## LaErAl<sub>4</sub> in P6/mmm, no. 191
DFT-r2SCAN results
density: 5.14 g/cm³
energy above competing phases: 35 meV/atom
states at Fermi level: 0.49 per eV per atom

## Mg<sub>3</sub>NiSi<sub>2</sub> in Pmn2<sub>1</sub>, no. 31
DFT-r2SCAN results
volume: 16 Å³/atom

## Pb<sub>3</sub>(AsO<sub>4</sub>)Br<sub>3</sub> in R3m, no. 160
a calculation of effective masses (r2SCAN on HSE06+D3's structure, without spin-orbit coupling) results
mean hole mass: 3.29 mₑ
density-of-states mass of the electrons: 4.04 mₑ
electron mass in the lightest direction: 1.16 mₑ
electron mass in the heaviest direction: 2.00 mₑ
electrons' distance to the next band at their edge: 0.26 eV
density-of-states mass of the holes: 7.44 mₑ

## Ca<sub>2</sub>RuPd in Fm-3m, no. 225
r2SCAN+rVV10 results
density: 6.00 g/cm³
energy above competing phases: 408 meV/atom
cohesive energy: 3.87 eV/atom
states at Fermi level: 0.62 per eV per atom

## RaZnOSe in Cmcm, no. 63
DFT-r2SCAN results
net magnetic moment: 0.0 μB/atom

## PbFCl-type BiOBr(001) slab
HSE06, with the vacuum from r2SCAN+rVV10 results
ionisation energy by HSE06 at the most stable face: 7.81 eV
electron affinity by HSE06: 4.74 eV
experiment: BiOBr (P4/nmm): ionisation energy 5.94 eV (as-prepared powder, UPS)

## germanium containing 10^19.7 gallium atoms per cm³ as grown in a 10^−2.5 bar hydrogen ambient at 900 °C
VASP (PBEsol) results
remark: in holes, at the solubility limit
log10 of the doping limit per cm³: 20.96

## RbAu<sub>4</sub>Sn<sub>5</sub>(321) slab in I-4, no. 82
DFT-r2SCAN results
surface energy: 0.4 J/m2

## ThNi<sub>2</sub>Sn<sub>2</sub> in P4/nmm, no. 129
DFT-r2SCAN results
net magnetic moment: 0.0 μB/atom

## ZnBeS<sub>2</sub> in Pmc2<sub>1</sub>, no. 26
DFT-r2SCAN results
calculated least direct gap: 3.71 eV

## Pa3O6Cl in R-3m
DFT-PBE results
volume: 15 Å³/atom

## TlY<sub>2</sub>F<sub>7</sub> in Pmmn, no. 59
DFT-r2SCAN results
hole self-trapping energy: 1.76 eV
depth of the self-trapped hole's level: 3.59 eV